Calculated properties

CH2CHO + O → CH2CO + OH reaction with all species adsorbed on Ru(0001) by rev-vdW-DF2 (remark: this method missed its lab check) → activation barrier from the separately adsorbed reactants 1.39 eV
MoBr4 + B → MoBr3 + BBr reaction with all species adsorbed on Mo(110) by rev-vdW-DF2 (remark: this method missed its lab check; only an estimate, as no saddle converged; a reactant or product has no intact minimum; further bonds break past the saddle) → activation barrier from the separately adsorbed reactants 0.84 eV
the reaction Al(CH3CH(CH2)CH3)3* + TiI4* → Al(CH3CH(CH2)CH3)3I* + TiI3* on Al-terminated Al3Ti(110) by rev-vdW-DF2 (remark: this method missed its lab check) → activation barrier from the separately adsorbed reactants 0.26 eV
the reaction Rh(cod)(Cp)* + O* → Rh(cyclo[CH2CH2CHCHCH2CHCHCH])(Cp)* + OH* on Rh(111), cod: 1,5-cyclooctadiene by optB88-vdW//rev-vdW-DF2 (remark: the same calculation in rev-vdW-DF2 missed its lab check; DFT didn't follow the whole path) → activation barrier from the separately adsorbed reactants 1.36 eV
Ni(CO)4 + O → Ni(CO)3 + CO2 reaction with all species adsorbed on Ni(111) by rev-vdW-DF2 (remark: this method missed its lab check; the barrier may be far too high, as the path may not begin at the reactant's lowest pose; only an estimate, as no saddle converged; a reactant or product has no intact minimum) → activation barrier from the separately adsorbed reactants 0.96 eV
Ir(111) surface reaction Cp + O → cyclo[CCHCHCHCH] + OH (all species adsorbed) by r2SCAN+rVV10//rev-vdW-DF2 (remark: the same calculation in rev-vdW-DF2 missed its lab check) → activation barrier from the separately adsorbed reactants 1.81 eV
CHC + O → C2 + OH reaction with all species adsorbed on Pt(111) by rev-vdW-DF2 (remark: this method missed its lab check) → activation barrier from the separately adsorbed reactants 1.50 eV
reaction Co(tmeda)Cl2* + H* → Co(tmeda)Cl* + HCl* on Co/Si-terminated CoSi(100), tmeda: tetramethylethylenediamine by r2SCAN+rVV10//rev-vdW-DF2 (remark: the same calculation in rev-vdW-DF2 missed its lab check; the energy of spin polarization is rev-vdW-DF2's; the barrier may be far too high, as the path may not begin at the reactant's lowest pose; probably too high; only an estimate, as no saddle converged; the slab's lower magnetic state isn't used) → activation barrier from the separately adsorbed reactants 1.71 eV
NiCl2_ads + Al_ads → AlCl_ads + NiCl_ads on (Al,Ni)-terminated NiAl(110) by r2SCAN+rVV10//rev-vdW-DF2 (remark: the same calculation in rev-vdW-DF2 missed its lab check; a lower minimum lies just before the saddle) → activation barrier from the separately adsorbed reactants 0.04 eV
reaction Cu(hfac)(vtms)* + O* → Cu(CF3C(O)CC(CF3)O)(vtms)* + OH* on Cu(111), hfac: hexafluoroacetylacetonate, vtms: vinyltrimethylsilane, SiC5H12 by rev-vdW-DF2 (remark: this method missed its lab check) → activation barrier from the separately adsorbed reactants 1.38 eV
surface reaction MoO2Br2* + SiI3* ⟶ MoO2Br* + SiBrI3* on the Si-terminated tetragonal MoSi2(112) slab by optB88-vdW//rev-vdW-DF2 (remark: the same calculation in rev-vdW-DF2 missed its lab check; further bonds break past the saddle; the top lies below the separated reactants or products) → activation barrier from the separately adsorbed reactants 0.47 eV
elementary step Al(N(CH3)2)3* + RhCl(CO)2* → Al(N(CH3)2)3Cl* + Rh(CO)2* on RhAl(110) with mixed Al/Rh termination by r2SCAN+rVV10//rev-vdW-DF2 (remark: the same calculation in rev-vdW-DF2 missed its lab check) → activation barrier from the separately adsorbed reactants 1.07 eV